Simulation summary

| crystal | system | method | total intrinsic atomic orbital charge on the outer waters [e] |
|---|---|---|---|
| monocation [Bi(C2H6O7P2)(H2O)6]⁺ in water solution | dodecahedral, singlet, ligand bound by 2 phosphoryl O, protonated at alcohol O and phosphoryl O ×2; ligand, in any protonation state: 1-hydroxyethane-1,1-diphosphonate | ωB97M-V/SMD//B3LYP-D4 with 12 explicit outer waters | 0.46 |
| aqueous [CrOF4(H2O)] | octahedral, singlet | ωB97M-V/SMD//B3LYP-D4 with 12 explicit outer waters | 0.13 |
| aqueous [Mg(C3H2O4)(H2O)4] | octahedral, singlet, ligand bound by 2 carboxyl O; ligand, in any protonation state: malonate | ωB97M-V/SMD//B3LYP-D4 with 12 explicit outer waters | 0.06 |
| LaF(H2O)8²⁺ (aq) | capped square antiprismatic, singlet | ωB97M-V/SMD//B3LYP-D4 with 12 explicit outer waters | 0.42 |